| Formula | Space group | Case | Functional | Computed minimum vertical band gap [eV] | lab value |
|---|---|---|---|---|---|
| In₂K₃Br₅ | I4/mmm | (100)-plane biaxial strain: -1.2% | GW (G0W0@r2SCAN) | 3.030 | - |
| BaGa₂O₄ (barium gallate) | Pnma | - | evGW0@r2SCAN | 4.130 | - |
| Cu2MgCl4 | Aem2 | at 0.5 GPa | r2SCAN0 | 3.903 | - |
| Ca₃V₂O₈ (calcium orthovanadate) | C2/m | [010] axis strained uniaxially by -1.5% | evGW@r2SCAN | 7.194 | unstrained Ca3V2O8 (R3c): optical gap = 3.5 eV (fundamental absorption boundary, optical absorption) |
| rutile tin dioxide | P4₂/mnm | [110] axis strained uniaxially by +1.6% | DFT-LDA | 0.741 | unstrained SnO2 (rutile, P42/mnm): band gap = 3.5 eV |
| monoclinic RbCN | Cc | at 0.5 GPa | HSE06 hybrid DFT | 6.796 | - |
| Al₃B₅N₈ | P6̄m2 | - | HSE06 hybrid DFT | 4.056 | - |
| Mg2CdI6 | C2/m | - | N12-SX | 3.583 | - |